Compound & Space group & Functional & Remark & Highest zone-center phonon frequency [cm-1] \\
\hline
Au₂ZnSiO₄ & I4̄ & SevenNet-l3i5 (machine-learned potential) & without LO-TO splitting & 829 \\
W6RhNi & Pm-3 & MACE-MPA-0 (machine-learned potential) & without LO-TO splitting & 158 \\